Formula	Space group	Method	Elastic tensor component C44 [GPa]	Hill-averaged Poisson ratio	Longitudinal wave velocity of the polycrystalline aggregate [km/s]	Speed of sound (shear waves, polycrystal) [km/s]	Debye temperature from elastic constants [K]
TiNbVW	F-43m	vdW-DF3-opt2	39.70	0.386	5.055	2.179	292.7
HgRh2O4	Fd-3m	DFT-PBEsol	43.35	0.403	4.970	2.000	292.1
LaRu2SiAs	I4mm	PET-MAD-S 1.6 (machine-learned potential)	59.59	0.273	4.673	2.613	329.3
MgInZr8Ag2	I4/mmm	MACE-MPA-0 (machine-learned potential)	52.13	0.323	4.274	2.184	259.8